harmonic transition-state theory on optB88-vdW//rev-vdW-DF2 predicts that the reaction Ru(dmbd)(CO)3* → Ru(CH3C(CH)C(CH2)CH3)(CO)3* + H* on Ru(0001) precovered with 7.5 H per nm² (1.59 nm² cell, dmbd: 2,3-dimethylbutadiene) (remark: the same calculation in rev-vdW-DF2 missed its lab check on clean surfaces' barriers; a ligand is bound by another atom than usual; DFT didn't follow the whole path; may be too fast, as any rise to the separated fragments isn't counted) has a log10(k_1/s⁻¹), forward step, T = 200 °C of 9.2, a log10(k_1/s⁻¹), forward step, T = 300 °C of 10.0 and a log10(k_1/s⁻¹), forward step, T = 400 °C of 10.6. r²SCAN predicts that an In atom (neighbours O at 2.14, 2.16, 2.25 and 2.27 Å; nearest metal Ga at 3.06 Å; 2.02 Å from the defect) with the most spin in its sphere at an O vacancy holding one H (charge 0; as H on metal; the missing O was bonded to 2 In and 1 Ga; nearest metals In at 2.0 Å, Zn at 2.2 Å, Zn at 2.6 Å, Zn at 2.7 Å and Ga at 2.9 Å) in a-InGaZnO4 (cooling rate 270 K/ps) (remark: not checked against measurements; a learned potential made the glass; it may ionize in a larger cell; this method's Ga and In couplings were 30 to 70% too small in two measured radicals; the isotropic part lacks core polarization) has a Fermi contact term for ¹¹⁵In of 5975 MHz, a principal value of A(¹¹⁵In) with the smallest magnitude of 5907 MHz, a second-strongest principal hyperfine coupling to the indium-115 nucleus of 5910 MHz and a ¹¹⁵In hyperfine coupling tensor principal component (largest in magnitude) of 6109 MHz.